## PdSiBr7 (P-1, No. 2)
DFT-r2SCAN results
enthalpy of formation: -0.6 eV per atom

## CaZrSe2 (P6_3/mmc, No. 194)
DFT-HSE06 results
enthalpy of formation: -1.7 eV per atom

## Hf5Zr4C (P6_3/mmc, No. 194)
DFT-r2SCAN results
enthalpy of formation: -0.2 eV per atom

## WReP (Pnma, No. 62)
DFT-r2SCAN results
enthalpy of formation: -0.1 eV per atom

## LiCoNiSn (F-43m), no spin
DFT-r2SCAN results
enthalpy of formation: 0.0 eV per atom

## FeF2·2H2O (Immm)
r2SCAN+rVV10 results
enthalpy of formation: -1.5 eV per atom

## WOI3 (P4_2/mnm, No. 136)
r2SCAN+rVV10 results
enthalpy of formation: -0.8 eV per atom

## KAg4VO4 (F-43m, No. 216)
r2SCAN+rVV10 results
enthalpy of formation: -1.2 eV per atom